DFT results

| compound | case | functional | remark | result |
|---|---|---|---|---|
| freestanding Hf₀.₅Zr₀.₅O₂ membrane with (100) faces and 6 cation layers, derived from the antipolar orthorhombic Pbca polymorph | indexed on a 10.0 × 5.2 × 5.1 Å cell, Hf and Zr in alternate planes, 1×2 cell, bare | r2SCAN+rVV10 | not checked against measurements | mean QTAIM charge of the cations in cation plane 1 from the surface (top and bottom averaged) 2.58 e; mean QTAIM charge of the cations in cation plane 2 from the surface (top and bottom averaged) 2.66 e; mean QTAIM charge of the cations in cation plane 3 from the surface (top and bottom averaged) 2.67 e |
| freestanding (-101)-oriented monoclinic HfO₂ (P21/c) thin film with a thickness of 8 cation layers | with 4 H2O taken up on each face per 35 Å² cell | r2SCAN+rVV10 | not checked against measurements | mean QTAIM charge of the cations in cation plane 1 from the surface (top and bottom averaged) 2.65 e; mean QTAIM charge of the cations in cation plane 2 from the surface (top and bottom averaged) 2.65 e; mean QTAIM charge of the cations in cation plane 3 from the surface (top and bottom averaged) 2.65 e; mean QTAIM charge of the cations in cation plane 4 from the surface (top and bottom averaged) 2.65 e |
| unsupported (01-12) slab of corundum-type α-Al₂O₃ (space group R-3c) containing 8 cation layers | indexed on a 4.8 × 4.8 × 13.0 Å cell, with 1 × (O replaced by 2 F) on each face per 24 Å² cell | r2SCAN+rVV10 | not checked against measurements | mean QTAIM charge of the cations in cation plane 1 from the surface (top and bottom averaged) 2.52 e; mean QTAIM charge of the cations in cation plane 2 from the surface (top and bottom averaged) 2.52 e; mean QTAIM charge of the cations in cation plane 3 from the surface (top and bottom averaged) 2.52 e; mean QTAIM charge of the cations in cation plane 4 from the surface (top and bottom averaged) 2.52 e |
| a free-standing (100) film of 8 cation layers cut from rock salt (Fm-3m) MgO | 2×2 cell, with 1 × (3 O replaced by 2 N) on each face per 35 Å² cell | r2SCAN+rVV10 | not checked against measurements | mean QTAIM charge of the cations in cation plane 1 from the surface (top and bottom averaged) 1.61 e; mean QTAIM charge of the cations in cation plane 2 from the surface (top and bottom averaged) 1.66 e; mean QTAIM charge of the cations in cation plane 3 from the surface (top and bottom averaged) 1.67 e; mean QTAIM charge of the cations in cation plane 4 from the surface (top and bottom averaged) 1.67 e |
| substrate-free ultrathin film of anatase-type TiO₂ (parent space group I41/amd, (112) orientation, 6 cation layers) | with 4 H2O taken up on each face per 29 Å² cell | r2SCAN+rVV10 | not checked against measurements | mean QTAIM charge of the cations in cation plane 1 from the surface (top and bottom averaged) 2.35 e; mean QTAIM charge of the cations in cation plane 2 from the surface (top and bottom averaged) 2.36 e; mean QTAIM charge of the cations in cation plane 3 from the surface (top and bottom averaged) 2.36 e |
| free-standing (001) slab of polar orthorhombic (Pca21) ZrO₂ with 6 cation layers | polar axis c, at +3% biaxial strain, with 1 × (OH⁻ added on the positive face and H⁺ added on the negative face) per 28 Å² cell | r2SCAN+rVV10 | not checked against measurements | cation Bader charge averaged over cation layer 1 (layer 1 at the positive polar face) 2.64 e; cation Bader charge averaged over cation layer 2 (layer 1 at the positive polar face) 2.68 e; cation Bader charge averaged over cation layer 3 (layer 1 at the positive polar face) 2.68 e; cation Bader charge averaged over cation layer 4 (layer 1 at the positive polar face) 2.68 e; cation Bader charge averaged over cation layer 5 (layer 1 at the positive polar face) 2.67 e; cation Bader charge averaged over cation layer 6 (layer 1 at the positive polar face) 2.63 e |
| substrate-free (010) film of beta-Ga₂O₃ (C2/m) made up of 10 cationic layers | indexed on a 12.2 × 3.0 × 5.8 Å cell, with 3 × (O replaced by NH) on each face per 69 Å² cell | r2SCAN+rVV10 | not checked against measurements | mean QTAIM charge of the cations in cation plane 1 from the surface (top and bottom averaged) 1.80 e; mean QTAIM charge of the cations in cation plane 2 from the surface (top and bottom averaged) 1.86 e; mean QTAIM charge of the cations in cation plane 3 from the surface (top and bottom averaged) 1.94 e; mean QTAIM charge of the cations in cation plane 4 from the surface (top and bottom averaged) 1.96 e; mean QTAIM charge of the cations in cation plane 5 from the surface (top and bottom averaged) 1.95 e |
| free-standing (100)-cut slab of CaF₂-type CeO₂ (Fm-3m) containing 7 cation planes | bare | r2SCAN+rVV10 | not checked against measurements | mean QTAIM charge of the cations in cation plane 1 from the surface (top and bottom averaged) 2.32 e; mean QTAIM charge of the cations in cation plane 2 from the surface (top and bottom averaged) 2.38 e; mean QTAIM charge of the cations in cation plane 3 from the surface (top and bottom averaged) 2.38 e; mean QTAIM charge of the cations in cation plane 4 from the surface (top and bottom averaged) 2.38 e |